DFT (r2SCAN) predicts that an O atom (bonded to 3 In; 3.14 Å from the defect) at an O vacancy (charge 0; the missing O was bonded to 1 In, 1 Ga and 2 Zn; nearest metals Zn at 1.5 Å, Ga at 1.7 Å, In at 1.9 Å, Zn at 2.6 Å and Zn at 3.6 Å) in a-InGaZnO (In:Ga:Zn = 2:1:2) (remark: such values missed their lab check; a learned potential made the glass; the sign means little, as η is near 1) has a ¹⁷O QCC (C_Q) of -3.35 MHz and a quadrupolar asymmetry of 0.94.

r2SCAN+rVV10 predicts that the band of the N-H stretch of hydrogen-bonded NH2 bonded to two Si (the lower in wavenumber of 2 such; one mode per cell) at the reacting site before the step N-MoCl4* + NH3 → N-MoCl3(NH2)* + HCl (earlier: MoCl5 binds at N-H and loses Cl as HCl; one surface proton had also moved) on β-Si3N4(0001) with NH2 and NH coverages of 6.0 and 6.0 nm⁻² (A_cell = 1.5 nm²) (remark: such values missed their lab check in r2SCAN+rVV10; rough for a hydrogen-bonded group) has an anharmonic wavenumber estimated from a Morse potential of 2669 1/cm.

LAK ΔSCF on r2SCAN geometries gives an In atom (with a share of the trapped electrons; neighbours O at 2.06, 2.20, 2.27 and 2.54 Å; nearest metal In at 2.88 Å; 1.86 Å from the defect) at an O vacancy (charge 0; the missing O was bonded to 3 In; nearest metals In at 1.9 Å, In at 2.0 Å, In at 2.1 Å, Zn at 2.9 Å and Ga at 3.4 Å) in a-InGaZnO4 cooled at a rate of 3 × 10¹² K/s (remark: not checked against measurements; a learned potential made the glass) an indium 3d core-level binding energy minus its mean value in the film without defects of -0.17 eV.

r2SCAN + T-matrix and Boltzmann transport predicts that Cl in an interstitial position in 3C-SiC (charge state +1, free-carrier scattering neglected) (remark: this method missed its lab check on dopants that give free carriers; the defect's scattering is probably a little low; may not be converged in the phonon mesh) has a threshold defect concentration (10% decrease in lattice thermal conductivity κ_lat, 300 K) of 3.8e+18 per cm³ and a threshold defect concentration (50% decrease in lattice thermal conductivity κ_lat, 300 K) of 8.5e+19 per cm³.

DFT (r2SCAN) gives polar orthorhombic (Pca21) ZrO2 with Y on 3.12% of the cation sites and F on 1.56% of the anion sites (stress-free, one quasi-random Zr31YO63F cell, single domain, axis 1 the long one and 3 along the polarization as counted from fluorite) (remark: not checked against measurements) an elastic stiffness constant C44 of 85 GPa, an elastic stiffness constant C55 of 82 GPa and an elastic stiffness constant C66 of 118 GPa.

r2SCAN+rVV10 gives adsorbed N2 on amorphous Al2O3 at an OH coverage of 7.2 groups per nm² (molecular adsorption, coverage 0.90 nm⁻²) (remark: one small patch, and a learned potential made the glass; the surface is metastable, as it has a lower form) a q_ads (Bader, net) of -0.01 e and a vacuum-level change caused by the adsorbate of -0.16 eV.

HSE06 on r2SCAN+rVV10 geometries predicts that a free-standing (001) film of 6 cation layers cut from monoclinic (P21/c) Hf0.5Zr0.5O2 (Hf and Zr in alternate planes, 1×2 cell, bare) (remark: not checked against measurements; the k-mesh can miss a band edge) has an electron affinity measured from the bulk EC to the mean of the two surface vacuum levels of 3.31 eV.

rev-vdW-DF2 gives L12 NbZn3 (Pm-3m) an ω_max (no LO–TO splitting) of 257 1/cm, an E_ZPE of 0.030 eV atom⁻¹ and a vibrational entropy S_vib(298 K), per mol f.u. of 132.9 J/(mol K).